DFT results

Calculations on the etch step (*O)3Si(OH) + HF(g) → (*O)2SiF(OH) + *OH (HF breaking the Si-O back bond) on amorphous SiO₂ surface with 1.4 free OH/nm² (initial d(Si-O) = 1.62, 1.63, 1.65, 1.66 Å at the reacting Si, 1.66 Å bond broken, cell area 1.45 nm²) with transition-state theory on r²SCAN+rVV10 (remark: this method missed its lab check on barriers; one patch of a glass that a learned potential made; one site of one small amorphous model; the surface is metastable, as it has a lower form) yield a log₁₀[r(1 Torr, 25 °C)/s⁻¹] for reaction from the gas phase (r per free site) of -1.6, a log₁₀[r(1 Torr, 250 °C)/s⁻¹] for reaction from the gas phase (r per free site) of 0.1, a log₁₀[r(1 Torr, 600 °C)/s⁻¹] for reaction from the gas phase (r per free site) of 1.0, a log₁₀ of the surface reaction rate constant k (s⁻¹) from the adsorbed state at 25 °C of 1.4, a log₁₀ of the surface reaction rate constant k (s⁻¹) from the adsorbed state at 250 °C of 5.9 and a log₁₀ of the surface reaction rate constant k (s⁻¹) from the adsorbed state at 600 °C of 8.2.
With transition-state theory on ωB97M-V//r²SCAN+rVV10, we obtain for the reaction Ge-H* + SiH2Cl2 → Ge-SiH2Cl* + HCl on Ge(100)-(2×1), with one H on each dimer atom (1.28 nm² cell, gas at 10 Pa) (remark: r2SCAN+rVV10 missed its lab check on sticking probabilities; with estimated vibrations) a log10 of the net rate per site in s⁻¹ at 150 °C, for this reaction in the absence of competing ones of -18.2, a log10 of the net rate per site in s⁻¹ at 250 °C, for this reaction in the absence of competing ones of -14.6, a log10 of the net rate per site in s⁻¹ at 350 °C, for this reaction in the absence of competing ones of -12.1 and a log10 of the net rate per site in s⁻¹ at 450 °C, for this reaction in the absence of competing ones of -10.3.
With PBEsol, we obtain for V₂IrB₂ [No. 58] (r2SCAN cell and atomic positions, with b > a > c) a specific Sharvin conductance, (001) plane of 0.686 ×10¹⁵ S/m², a specific Sharvin conductance, (100) plane of 0.433 ×10¹⁵ S/m², a specific Sharvin conductance, (010) plane of 0.543 ×10¹⁵ S/m², a specific Sharvin conductance, (110) plane of 0.467 ×10¹⁵ S/m², a specific Sharvin conductance, (101) plane of 0.652 ×10¹⁵ S/m² and a specific Sharvin conductance, (011) plane of 0.677 ×10¹⁵ S/m².
With r²SCAN-D4//ωB97X-D3(BJ), we obtain for the protonolysis reaction SiHCl₃(g) + HI(g) → SiCl₃I(g) + H₂(g) (remark: the same calculation in ωB97M-V missed its lab check on activation energies) an enthalpy of activation at 298 K (singlet pathway, from separated reactants) of 161.6 kJ mol⁻¹.
With LAK, we obtain for an O vacancy in an O-enriched stack of amorphous Al₂O₃ between Mo(110) electrodes, 6.2 extra O per nm² (site in the amorphous Al₂O₃ film with 3 Al bonds, 6.0 Å from the electrode's outermost plane at interface 1, 8.9×10¹³ cm⁻²) (remark: one site in one model; unstable Bader basins) an electrons donated by the defect to the electrode (Bader) of 0.91.
Calculations on B_Ga in ZnInGaO₄ [No. 160] (chemically ordered cell, net defect charge +2, B relaxes away from the substitutional site) with HSE06 yield an on-site spring constant k_min of boron in the most compliant direction of 22.0 eV/Å², an on-site force constant of B along the intermediate principal axis of 28.2 eV/Å² and an on-site IFC of B (stiffest axis) of 31.8 eV/Å².
Calculations on Sc on Ga's site next to a vacancy of N in wurtzite GaN [P63mc] (net spin 0 μB at charge +3 and 1 μB at charge +2, in a metastable form at charge +2) with DD-r²SCAN (remark: the pair isn't bound at some charges) yield a (+3/+2) level relative to the valence band maximum of 0.64 eV and a (+3/+2) level's depth below the conduction band minimum of 3.05 eV.
With r²SCAN+rVV10, we obtain for the reaction Si-H* + Hf(NEtMe)4 → Si-NEtMe* + HfH(NEtMe)3 (ligand's swap with surface hydrogen) on Si(100) (2×1) surface with two H per dimer, one on each dimer atom (1.18 nm² simulation cell) (remark: crowded by its periodic images) a zero-point correction to E_a from the adsorbed state of -0.02 eV and a ΔZPE of the transition state relative to the separated reactants of -0.02 eV.
Calculations on the reaction Ge2H6(g) → GeH3* + GeH3* (dissociative adsorption) at the two atoms of one dimer (bare Ge and bare Ge) on hydrogen-covered Si₀.₇₅Ge₀.₂₅ (001) surface with 2×1 periodicity, apart from the reaction site, with in-plane lattice constrained to silicon (ε = −1.0%) (2.36 nm² simulation cell) with transition-state theory on r²SCAN+rVV10 (remark: this method missed its lab check on barriers; one random arrangement of the alloy) yield a log10 k (s⁻¹) for barrier crossing from the adsorbed state, 800 °C of 8.7 and a log10 k (s⁻¹) for barrier crossing from the adsorbed state, 1000 °C of 9.3.
Calculations on a surface Co atom (bonded to 7 Si, and to C of the adsorbate; 0.3 Å below the adsorbate-free surface's top heavy atom) beside intact adsorbed CO on bare CoSi2(111), ending in a Si-Co-Si trilayer (coverage 0.91 per nm²) with PBEsol ΔSCF on r²SCAN+rVV10 geometries (remark: its lab check passed, but had no case like this) yield a Co 2p3/2 BE shift from the substrate signal of 0.46 eV.
With r2SCAN, we obtain for an O atom (bonded to 1 Ga and 3 Zn; to 1 Ga and 2 Zn without the defect; 3.55 Å from the defect) at an O vacancy (charge +2; the missing O was bonded to 1 In, 1 Ga and 2 Zn; nearest metals Zn at 1.8 Å, In at 2.1 Å, Zn at 2.5 Å, Ga at 2.7 Å and Zn at 3.1 Å) in a-In–Ga–Zn–O with cation ratio In:Ga:Zn = 2:1:3 (remark: such values missed their lab check; a learned potential made the glass; includes a lasting rearrangement of the glass) a ¹⁷O quadrupolar coupling constant C_Q of 2.47 MHz and a η_Q of 0.41.
With HSE06, we obtain for P_O in α-Al₂O₃ (lowest-energy configuration for each charge state) (remark: the supercell may bias an open shell's anisotropy; not checked against measurements) a lowest eigenvalue of the elastic dipole tensor in charge state 0 (positive for lattice expansion) of 15.3 eV, an intermediate eigenvalue of the elastic dipole tensor in charge state 0 (positive for lattice expansion) of 27.9 eV and a P_1 in the 0 charge state (elastic dipole principal values ordered P_1 ≥ P_2 ≥ P_3, positive for dilatation of the crystal) of 36.8 eV.
With scalar-relativistic CCSD(T), we obtain for a pair of neutral H and Cr atoms in vacuum (lowest electronic state found, relative to the separated-atom limit) (remark: not checked against measurements; less sure, as one determinant describes the pair poorly) a pair potential V(r) at r = 0.1 Å of 1840.6 eV and a pair potential V(r) at r = 0.125 Å of 1303.3 eV.
Calculations on an m-HfO₂ (111) slab in vacuum (P21/c, 5 cation layers) (H₂O coverage of 6 per 49 Å² on each side) with r²SCAN on r²SCAN+rVV10 geometries (remark: not checked against measurements) yield an E_form from bulk monoclinic P21/c and free molecular H₂O at 0 K of -191.5 meV per cation.
Calculations on the gas-phase dissociative electron attachment e⁻ + W(iPr)Cl5 → WCl5⁻ + iPr with B2GP-PLYP-D3(BJ)//ωB97X-D3(BJ) (remark: not checked against measurements) yield an E_th (thermochemical, 0 K) of -2.24 eV.
With rev-vdW-DF2, we obtain for MoCl* on the Si-terminated hexagonal MoSi₂(10-11) surface (remark: this method missed its lab check) a formation energy relative to Mo(s), HCl(g) and H₂(g) of -1.01 eV.